Simulation summary

We ran r2SCAN on Ge3 Hf3 Re1 W2 (Amm2) and found that its formation energy per atom is -0.41 eV per atom.

When Cs1 F3 H2 (Imm2) is calculated with r2SCAN, the formation energy per atom is -2.18 eV per atom.

When C2 Ti1 V1 (R-3m) is calculated with r2SCAN, the formation energy per atom is -0.77 eV per atom.

When As1 Au3 Rb2 Si1 (R3m) is calculated with r2SCAN+rVV10, the formation energy per atom is -0.35 eV per atom.

We ran r2SCAN on Ba1 Nb1 O3 (P63/mmc) and found that its formation energy per atom is -3.04 eV per atom.

When Br2 Ca1 O4 (Fddd) is calculated with r2SCAN, the formation energy per atom is -0.79 eV per atom.

We ran r2SCAN on Mg1 Zr1 (P4/mmm) and found that its formation energy per atom is 0.07 eV per atom.

When Ba2BiPtO6 (Fm-3m) is calculated with r2SCAN, the formation energy per atom is -1.80 eV per atom.

We ran HSE06 on Al1 Cu1 Hg1 Te3 (C2221) and found that its formation energy per atom is -0.43 eV per atom.

We ran PBEsol on H1 N2 Ti3 (R3m) and found that its formation energy per atom is -1.51 eV per atom.

We ran r2SCAN+rVV10 on delafossite Ag3Zn2SbO6 and found that its formation energy per atom is -1.16 eV per atom.

Experiment gives Be1 O1 (P63mc) a formation enthalpy of -610 kJ/mol (298 K). We ran r2SCAN on Be1 O1 (Pnma) and found that its formation energy per atom is -2.91 eV per atom.